Simulation summary

DFT-PBEsol run on diffusion of the pair of substitutional W and a vacancy on Ta sites along the (11-21) twin boundary in WC-type TaN (remark: not checked against measurements) finished: migration barrier (along [1-100]) = 2.72 eV, migration barrier (along [11-2-6]) = 2.29 eV
DFT-PBEsol run on diffusion of the pair of substitutional Mo and a vacancy on Ti sites along the (131) twin boundary in C54 TiSi2, with a the shortest axis and c the longest (remark: not checked against measurements; a path might leave an antisite behind; may depend on the cell's width; a lower path may exist) finished: migration barrier (in the plane, perpendicular to [10-1]) = 4.97 eV, migration barrier in the easiest direction minus the bulk's = -0.55 eV, migration barrier in the easiest direction minus the bulk's, plus the segregation energy = -1.60 eV
optB86b-vdW on r²SCAN geometries run on W₂C (space group P3̄1m, no. 162), Mnᵢ diffusion (remark: not checked against measurements; a lower path may be missing) finished: migration barrier (within the (001) plane) = 1.04 eV, upper bound on the migration barrier (in all three dimensions) = 1.19 eV, solution energy at the highest saddle (against bulk Mn) = 4.65 eV
PBEsol on r²SCAN geometries run on NbN (space group P6̄m2, no. 187), Ga diffusion by exchange with a vacancy, on Nb's site, paired with a vacancy of Nb (remark: not checked against measurements; activation energies built on it missed their lab check) finished: migration barrier (within the (001) plane) = 2.74 eV, upper bound on the migration barrier (in all three dimensions) = 3.46 eV, top of the highest hop in which the guest moves (above the lowest guest-vacancy pair) = 0.52 eV